HSE06 run on SiO2 on the polar faces of 4H-SiC, C atom (bonded to 1 C at 1.66 Å and 3 Si at 1.91 to 1.94 Å; bonded to the added C; 6.4 Å into the 4H-SiC from the interface at the Si face (0001) of 4H-SiC) at C on Si's site (charge 0; 5.8 Å into the 4H-SiC from the interface at the Si face (0001) of 4H-SiC) in a stack (remark: one small model of the interface) finished: q_IAO(C) in the ground state = -0.76 e
HSE06 run on SiO2/Si(001), added C atom (bonded to 1 H at 1.11 Å and 3 Si at 1.95 to 1.96 Å; 4.0 Å into the Si from the interface) at C on Si's site with added H (charge 0; spin moment 1 μB; 3.7 Å into the Si from the interface) in a stack (remark: one small model of the interface) finished: q_IAO(C) in the ground state = -0.83 e